formula  space group  system  functional  remark  result
O interstitial at SiO₂/polar Al₀.₂₅Ga₀.₇₅N interfaces  -  0.5 Å into the amorphous SiO2 from interface 2, the N face, (000-1), of Al0.25Ga0.75N against SiO2, bonded to 2 Si at charge 0, bonded to 1 Ga + 1 Si at charge -2  HSE06  one site in one model; the defect moves or rebonds away from this site  net spin magnetic moment in charge state 0 0.00 μ_B; O–Si bond length, the shortest bond of the O atom, in charge state 0 1.601 angstrom; intrinsic atomic orbital charge, O atom, q = 0 -0.90 e
ZB InP  -  P_In-P_In complex, charge -1, spin 1/2, about C1 symmetry, nucleus: In with 4 P at 2.55 to 2.58 Å, 3.83 Å from the atom with the most spin  HSE06  this charge is never the stable one; the isotropic part lacks core polarization  smallest-magnitude principal component of the indium-115 hyperfine interaction 174 MHz; ¹¹⁵In A-tensor principal component (middle in magnitude) 177 MHz; ¹¹⁵In hyperfine A-tensor eigenvalue with the largest absolute value 193 MHz
reaction Ni(CO)4* → Ni(CO)3* + CO* on Ni-terminated δ-Ni2Si(100) (axes b < a < c) precovered with 3.8 CO per nm²  -  slab area 1.05 × 10⁻¹⁴ cm² per cell  r2SCAN+rVV10//rev-vdW-DF2  the same calculation in rev-vdW-DF2 missed its lab check on clean surfaces' barriers; the layer rearranges into a higher form than its reference, and a lower one may exist; only an estimate, as no saddle converged  apparent activation barrier, referenced to the gas-phase reactant -1.81 eV
ZrN  Fm3̄m, no. 225  vacancy-mediated Rh diffusion, Zr sublattice, paired with V_Zr, rich limits at the elemental references or the onset of spontaneous vacancy formation, other compounds not considered  RPBE on r2SCAN geometries  the same calculation in r2SCAN missed its lab check; diffusion in real samples may be far faster  diffusion activation energy at the equilibrium vacancy concentration under Zr-rich conditions 4.35 eV; diffusion activation energy at the equilibrium vacancy concentration under N-rich conditions 2.38 eV
Ti at an Hf site in a-Hf₄₁Si₁₁N₄₈  -  unweighted average over sites  RPBE on r2SCAN geometries  not checked against measurements; a learned potential made the glass; sites were chosen for an easy hop of the host's atom  binding energy to a neighboring Hf vacancy (positive = attractive) -0.26 eV; vacancy exchange barrier with a neighboring Hf vacancy 1.11 eV; difference in vacancy-mediated diffusion activation energy from Hf self-diffusion, taken as barrier difference less vacancy binding energy -0.29 eV
near-interfacial Si-site C in the SiO₂/4H-SiC(112̄0) system  -  0.9 Å into the 4H-SiC from interface 1  r2SCAN  one site in one model; one charge is only metastable; the same calculation in HSE06 missed its lab check  (+1/0) charge transition level above the VBM of 4H-SiC -0.50 eV; (-1/-2) charge transition level above the VBM of 4H-SiC 3.04 eV
amorphous In-Zn mixed oxide with a molar In-to-Zn ratio of 5:1  -  In atom (bonded to 6 O and 1 H; to 6 O without the defect; 1.91 Å from the defect) at an O vacancy with one H 2.3 Å away (charge -1; as H on metal; the missing O was bonded to 1 In and 2 Zn; the metals nearest to the vacant site are Zn at 1.5 Å, Zn at 1.6 Å, In at 1.8 Å, In at 3.0 Å and In at 3.7 Å)  LAK on r2SCAN geometries  such values missed their lab check, which had only other elements; a learned potential made the glass; it may ionize in a larger cell; metals trap two of the electrons, and in HSE06 such forms are almost never as stable as charge +1; the sign means little, as η is near 1  indium-115 quadrupolar coupling C_Q 218 MHz
initially bare anatase TiO2(001), after adsorbing 0.8 HF per nm²  -  1.28 nm² cell  r2SCAN+rVV10  a rebuilt layer, which a real surface needn't reach; from a provisional projection; the starting surface has a lower form  pre-modification mean ICOHP of the back bonds to Ti that survive, at surface O that becomes bonded to 1 added H -7.91 eV; mean ICOHP of the intact O–Ti back bonds after modification, for surface O bonded to 1 added H -6.46 eV
amorphous InGaZnO4 with 6.9 OH per nm²  -  F atom (in a molecule with no bond to the surface; bonded to Cl; accepting an H bond from O; one of 2 alike) of intact adsorbed ClF3, coverage 0.86 per nm²  r2SCAN+rVV10  one small patch, and a learned potential made the glass; the surface is metastable, as it has a lower form; at best metastable, as a reacted form is lower  r(F-Cl) 1.75 angstrom; H···acceptor distance of the hydrogen bond accepted from O 2.02 angstrom; z coordinate relative to the highest non-hydrogen atom of the slab without adsorbate 0.7 angstrom
oxygen vacancy near the HfO₂/GaN(0001) interface  -  interface 2, GaN (0001̄) (N face)/amorphous HfO₂, d = 3.5 Å into the HfO₂, site bonded to 4 Hf atoms  HSE06  one site in one model; includes a wider rearrangement of the stack; a nearby site is lower; a lower state of another sort isn't counted; not converged with the cell's size; a lower structure may be missing; this method missed its lab check  effective electron correlation energy, U_eff, of the defect in charge state +1 -1.50 eV
the reaction Al(N(CH3)2)2Cl* → Al(N(CH3)2)2* + Cl* on Al-terminated Ni2Al3(10-11)  -  -  optB88-vdW//rev-vdW-DF2  the same calculation in rev-vdW-DF2 missed its lab check  activation barrier relative to the adsorbed reactant 1.02 eV; apparent activation barrier, referenced to the gas-phase reactant -2.46 eV
the reaction SiH3Cl* → SiH3* + Cl* on Si-terminated Mo3Si(110) precovered with 17.0 O per nm²  -  1.35 nm² cell  rev-vdW-DF2  this method missed its lab check on clean surfaces' barriers; the layer has a lower arrangement that the search missed; the barrier may be too high, as the path starts above the reactants' lowest state; the surface itself rearranges; counts from the reactant's rearranged layer; the top may be too high, as its layer is in a higher form than the reactant's; the search may have missed a lower arrangement of the layer; may include a further rebuilding of the surface  apparent activation barrier, referenced to the gas-phase reactant 2.50 eV